First-principles data

formula, method, remark, "adsorption Gibbs free energy ΔG_ads(T, p) at T = 200 °C and p = 10 Pa, harmonic approximation [eV]", "adsorption Gibbs free energy ΔG_ads(T, p) at T = 300 °C and p = 10 Pa, harmonic approximation [eV]", "adsorption Gibbs free energy ΔG_ads(T, p) at T = 400 °C and p = 10 Pa, harmonic approximation [eV]"
HBr adsorbed on Mo(111), rev-vdW-DF2, this method missed its lab check on binding energies, 0.58, 0.79, 0.99